Q: What does PBEsol give for a (001)-oriented SrGeSe₃ surface (space group C2/m, no. 12) (14.1 Å film)?
A: The EA is 3.7 eV.